First-principles data

HfTa2Nb3C6 [No. 99] was studied in DFT-LDA, where its density of states within about 0.4 eV of the Fermi level equals 0.343 states/eV per atom.
Within DFT (PBEsol), LuPd [No. 11] is found to have a density of states within about 0.4 eV of the Fermi level of 0.578 states/eV per atom.
Within HSE06 hybrid DFT, La2Y2O [No. 123] is found to have a density of states within about 0.4 eV of the Fermi level of 0.747 states/eV per atom and a highest zone-centre vibration of the computed cell of 361.3 cm⁻¹.
Within vdW-DF-cx, NiIn2 [No. 225] (remark: doubtful) is found to have a density of states within about 0.4 eV of the Fermi level of 0.426 states/eV per atom.
CaAl2PtPb [No. 42] was studied in HISS, where its density of states within about 0.4 eV of the Fermi level equals 0.262 states/eV per atom.
Within PBEsol+SOC, Fe6Co4NiPd [No. 12] is found to have a density of states within about 0.4 eV of the Fermi level of 0.985 states/eV per atom, a largest spin moment on one atom of 2.683 μB and a largest orbital moment on one atom, in size of 0.069 μB.
Within optB86b-vdW, La5YAu4Hg2 [No. 107] is found to have a density of states within about 0.4 eV of the Fermi level of 0.971 states/eV per atom.
Ba2CoPdN [No. 123] was studied in DFT (PBEsol), where its density of states within about 0.4 eV of the Fermi level equals 0.494 states/eV per atom and its highest zone-centre vibration of the computed cell equals 867.1 cm⁻¹.
SnHfV2S8 [No. 10] (on the lattice of SnHfNb2S8) was studied in BEEF-vdW, where its density of states within about 0.4 eV of the Fermi level equals 0.568 states/eV per atom, its spin polarisation near the Fermi level equals 71.88 % and its largest spin moment on one atom equals 1.221 μB.
Cu2SiTe2S [Cm] was studied in r2SCAN meta-GGA, where its density of states within about 0.4 eV of the Fermi level equals 0.259 states/eV per atom, its highest zone-centre vibration of the computed cell equals 354.8 cm⁻¹ and its energy of mixing from Cu2SiS3 and Cu2SiTe3 in the Imm2 structure equals 74.40 meV/atom.
Fe2Pt2Ga [C2/m] was studied in r2SCAN meta-GGA, where its density of states within about 0.4 eV of the Fermi level equals 0.568 states/eV per atom, its spin polarisation near the Fermi level equals -40.33 %, its highest zone-centre vibration of the computed cell equals 234.8 cm⁻¹ and its largest spin moment on one atom equals 3.138 μB.
Ti2C [P-3m1] was studied in HSE06 hybrid DFT, where its density of states within about 0.4 eV of the Fermi level equals 0.514 states/eV per atom.
W2Sn2Te5Se3 [No. 6] was studied in BEEF-vdW, where its density of states within about 0.4 eV of the Fermi level equals 0.395 states/eV per atom.
Within DFT (PBEsol), Mo6As5P [P-62m] is found to have a density of states within about 0.4 eV of the Fermi level of 0.450 states/eV per atom.
Within r2SCAN meta-GGA, CoNi3Ga4Ge4 [I-42m] (-3.6% uniaxial strain along [110], other dimensions held) is found to have a density of states within about 0.4 eV of the Fermi level of 0.437 states/eV per atom, an energy relative to the unstrained cell of 12.82 meV/atom and a uniaxial stress, positive in tension of -8.047 GPa.
Within r²SCAN+rVV10, Hf5S2Se6Te2 [No. 156] is found to have a density of states within about 0.4 eV of the Fermi level of 0.180 states/eV per atom, a shear modulus (Hill average) of 23.31 GPa, a Young's modulus (Hill average) of 56.70 GPa, an elastic constant C11 of 116.0 GPa, an elastic constant C12 of 22.39 GPa and an elastic constant C13 of 8.96 GPa.
Within r²SCAN+rVV10, MnNi2CuN [P4/mmm] (remark: not the ground state) is found to have a density of states within about 0.4 eV of the Fermi level of 0.551 states/eV per atom, a spin polarisation near the Fermi level of -23.16 % and a largest spin moment on one atom of 3.310 μB.
La4Y4Bi3Sb [No. 107] was studied in r2SCAN meta-GGA, where its density of states within about 0.4 eV of the Fermi level equals 0.890 states/eV per atom, its highest zone-centre vibration of the computed cell equals 177.3 cm⁻¹ and its energy of mixing from LaYBi and LaYSb in the P4/nmm structure equals 1.096 meV/atom.
Within HSE06 hybrid DFT, Mg3Co4Si4 [No. 217] is found to have a density of states within about 0.4 eV of the Fermi level of 0.291 states/eV per atom.
Hf3Rh2Cu [No. 123] was studied in vdW-DF-cx, where its density of states within about 0.4 eV of the Fermi level equals 0.767 states/eV per atom.
Hg5MnSe2Te4 [P3m1] was studied in DFT (PBEsol) (remark: not the ground state), where its density of states within about 0.4 eV of the Fermi level equals 0.110 states/eV per atom, its spin polarisation near the Fermi level equals -11.32 % and its largest spin moment on one atom equals 4.293 μB.
Within optB88-vdW, Nb4Rh4Bi3Sb [No. 215] is found to have a density of states within about 0.4 eV of the Fermi level of 1.262 states/eV per atom and a largest spin moment on one atom of 0.000 μB.
Within WC, SrCaPt2Ge2Si4 [No. 38] is found to have a density of states within about 0.4 eV of the Fermi level of 0.301 states/eV per atom.
MoCoPt2 [Cmcm] was studied in HSE06 hybrid DFT, where its density of states within about 0.4 eV of the Fermi level equals 0.366 states/eV per atom, its spin polarisation near the Fermi level equals 57.32 % and its largest spin moment on one atom equals 2.429 μB.